First-principles data

According to RPBE, O at the asymmetric 33.6° grain boundary (-2 -13 5)/(-3 -3 2) (Σ33) in bcc Mo (putative ground state, 5.73 solutes/nm²) (remark: not checked against measurements; a lower structure may exist) has a Ē_seg per solute atom from the most stable bulk Mo site, negative if bound of -2.66 eV.